First-principles data

At the r2SCAN with HSE06 band edges level, Va_Cl in calcium hydroxide chloride in P63mc, no. 186 (remark: further charges may be stable) shows a photoluminescence linewidth at 300 K for recombination of a valence-band hole with the defect in charge state 0 of 0.67 eV.
At the r²SCAN level, the (011) face of Ga8Rh3Y3 in Immm, no. 71 (top layer half a layer of Ga, then Ga and Y) shows a work function Φ of 4.29 eV.
According to r2SCAN+U, the (10-4) face of FeCaF5 in P21/c, no. 14 (top layer 2 F, then CaFeF) has a surface formation energy of 0.52 J/m2.
At the r2SCAN+rVV10 level, the (010) face of C26H22Bi2Br6S4 in P-1, no. 2 (top layer H, then H, C, H, H, CHS, 2 C (out of C2Br) and C, from the bulk band edges) shows an electron affinity (EA) of 2.90 eV.
According to r2SCAN+rVV10, the (100) surface of Cs3SbS3 in P213 (ending in S over 2 Cs) has a surface formation energy of 0.25 J/m2.
According to r²SCAN, the (110) surface of Th3Si2 in P4/mbm (ending in half a plane of Th over Th) has an outward relaxation of surface Th atoms relative to the slab center of -0.21 Å.
At the r2SCAN+rVV10 with HSE06 band edges level, In vacancy in ZnIn2TeSe3 in P1 (site 1a at 0.49 0.52 0.0, in the growth that favours it most) (remark: further charges may be stable) shows a defect formation energy of the -3 charge state for EF at the valence band edge of 5.80 eV.
At the r2SCAN+U level, chromic fluoride in R-3c, no. 167 shows a total magnetic moment per atom of 0.00 μ_B/atom.